Computed values

At the r2SCAN meta-GGA level, TaLaCa2O6 (Pc) shows an electron polaron migration barrier of 0.29 eV.